Computed values

loss of one N atom from adsorbed CH₂N to the W(110) surface, leaving CH₂* and N* by rev-vdW-DF2 → r(C···N) of the scissile bond in the transition structure 2.02 Å, abs(ν_imag) at the TS, rigid slab 497 cm⁻¹, net Bader charge of the adsorbate at the transition state -1.52 e, zero-point energy contribution to the forward activation barrier -0.13 eV
gaseous LaBr, name: lanthanum monobromide by ωB97M-V//ωB97X-D3(BJ) (remark: a ground state's spin is unsure; spin-contaminated) → ΔE for anion relaxation from the neutral equilibrium structure -0.09 eV